With DFT (r2SCAN), we obtain for cubic perovskite KPaO₃ a density of 6.39 g/cm³, an energy above competing phases of -63 meV/atom and a cohesive energy of 6.52 eV/atom.